When CoPdSb4 in P2/m is calculated with r2SCAN, the absolute value of the nuclear quadrupole coupling constant of palladium is 62.9 MHz and the highest nuclear quadrupole resonance frequency of palladium is 16.6 MHz.

We ran r2SCAN on Au3Ca3Ga8 in C2/m and found that its interband imaginary permittivity ε″ at 0.5 eV is 71, its interband imaginary permittivity ε″ at 0.75 eV is 62, its interband imaginary permittivity ε″ at 1 eV is 52, its interband imaginary permittivity ε″ at 1.25 eV is 44, its interband imaginary permittivity ε″ at 1.5 eV is 38 and its interband imaginary permittivity ε″ at 2 eV is 23.

When Sc2Se in Cmcm is calculated with r2SCAN, the average Bader volume of Sc is 19.7 Å3 and the average Bader volume of Se is 28.1 Å3.

We ran r2SCAN with spin–orbit coupling on BrCs2I3Mg in Immm and found that its VB spin splitting is 0.00 meV, its k-linear spin-splitting coefficient of the valence band is 0.00 eV Å, its conduction band spin-splitting energy is 0.00 meV and its conduction band spin splitting parameter αc is 0.00 eV Å.

When I3OPa in C2/m is calculated with r2SCAN+rVV10, the formation energy is -1.9 eV atom⁻¹.

We ran r2SCAN on Ag2Al7Zn3 in P2/m and found that its C46 is 5.6 GPa.

We ran r2SCAN+U+rVV10 on CoOF3 in C2/m and found that its total magnetic moment per atom is 0.0 μB per atom.

When FePt3Ti in C2/c is calculated with r2SCAN, the site-projected magnetic moment of Ti is -0.25 μB and the site-projected magnetic moment of Fe is 3.23 μB.